Calculated properties

the reaction cyclo[C(CHC)CHCCHCHCH]* → cyclo[C(CHC)CCCHCHCH]* + H* on Ru(0001) was studied in rev-vdW-DF2 (remark: this method missed its lab check), where its E$_{TS}$ − E$_{IS}$, with the adsorbed reactant as initial state equals 0.87 eV. the reaction Mo(acac)* → Mo* + acac* on Mo(111) (acac: acetylacetonate) was studied in RPBE//rev-vdW-DF2 (remark: the barrier may be too low, as DFT didn't follow the whole path; an earlier saddle may be higher; the saddle is mainly another motion than the bond's breaking), where its E$_{TS}$ − E$_{IS}$, with the adsorbed reactant as initial state equals 0.90 eV.